{"formula": "monoclinic ZrO2", "case": "aluminum atom occupying a zirconium lattice site, charge -1, atom: Zr with 7 O at 2.06 to 2.31 Å, 3.6 Å from the defect", "xc": "DFT (r2SCAN)", "ground-state q_Bader(Zr) [e]": 2.65, "shift in the QTAIM atomic charge of Zr from its value in the defect-free crystal [e]": -0.01}